DFT results

[DD-r2SCAN] monoclinic HfO2 [P21/c], interstitial O, net spin 0 μB at charge 0 and 1 μB at charge -1 (remark: a lower electronic state was found; one charge is never the lowest (negative U); one vibration describes it poorly; from an extrapolated curve; such barriers missed their lab check, and real ones can be far lower): classical electron-capture energy barrier from the crossing of the configuration-coordinate curves, initial charge 0 = 0.04 eV, activation barrier for capture of an electron at charge 0, Marcus model = 0.00 eV
[RPBE on rescaled PBEsol geometries] Mo (molybdenum) [Im3̄m, no. 229], [01̄1]-oriented step edge, as found on vicinal surfaces inclined toward (100), on the (211) face, unreconstructed, monatomic height (remark: the same calculation in r2SCAN+rVV10 missed its lab check; depends on the convention for the terraces' area, here their perpendicular projection): E_step per unit length (extrapolated to L → ∞ from terrace widths L = 4.5–15.4 Å) = 94.4 meV/Å
[transition-state theory on RPBE//r2SCAN+rVV10] Si(111) covered by 1 ML H (one per top Si atom), etch step (*Si)GeH(OH)2 + H2O(g) → *SiH + GeH(OH)3(g) (H2O breaking the last Ge-Si back bond), cell area 1.15 nm² (remark: r2SCAN+rVV10 missed its lab check on barriers): log10 of the reaction rate per free site (s⁻¹) from the gas at 1 Torr and 25 °C = -25.2, log10 of the reaction rate per free site (s⁻¹) from the gas at 1 Torr and 250 °C = -13.6, log10 of the reaction rate per free site (s⁻¹) from the gas at 1 Torr and 600 °C = -7.3
[HSEsol] MgO (magnesium oxide) [Fm3̄m, no. 225], missing Mg atom adjacent to a H interstitial defect (v_Mg–Hᵢ), lowest-energy structure taken separately for each charge (remark: the supercell may bias an open shell's anisotropy; not checked against measurements): P_min (q = 0), lowest principal value of the elastic dipole tensor P_ij (P > 0 for expansion) = -1.7 eV, second-largest principal component of the elastic dipole tensor for charge state 0 (positive if the defect expands the lattice) = 3.4 eV, elastic dipole tensor, max. principal value (q = 0, > 0 for expansion) = 3.4 eV